When AgInGa4Te3SSe4 (Cm, monoclinic) is calculated with B3LYP (remark: doubtful: it includes the strain energy of another functional's geometry), the energy of mixing from AgInGa4S4Se4 and AgInGa4Te4Se4 in the P-42m structure is 3.032 meV/atom.